Computed values

[DFT-HSE06] A15 Ti3Pt, calcium-for-titanium substitution, 1 out of 24: density of states within about 0.4 eV of the Fermi level = 0.787 states/eV per atom
[DFT (LDA)] SrNiGe2 (Cmcm, No. 63), (001) surface plane, film 6.3 angstroms in thickness: density of states within about 0.2 eV of the Fermi level = 0.705 states/eV per atom
[DFT-PBEsol] AgAl3 (Pmmn, No. 59), (010) surface plane, film 4.0 angstroms in thickness: surface energy = 1.21 J/m²
[DFT-r2SCAN] Cs2RbK2CuSb2 (R-3m, No. 166), neutral vacancy on the rubidium sublattice, cell size N_atoms = 32: net spin moment of the cell = 0.999 μB, largest spin moment on one atom = 0.038 μB
[r2SCAN+D3(BJ)] Sc2Pt5Ge (Pbam, No. 55), hafnium-for-scandium substitution, 1 out of 8: substitution energy = 0.76 eV
[DFT-r2SCAN] W4Mo3 (R3m, No. 160), (11-20) surface plane, film 11.1 angstroms in thickness: surface energy = 3.33 J/m²
[vdW-DF2] RhIrAl4 (P4/mmm, No. 123), ruthenium-for-rhodium substitution, 1 out of 4: density of states within about 0.4 eV of the Fermi level = 0.321 states/eV per atom
[DFT (LDA)] Sc3Ga2N5 (Immm, No. 71), (010) surface plane, film 8.9 angstroms in thickness (remark: doubtful: it includes the strain energy of another functional's geometry): surface energy = 1.24 J/m²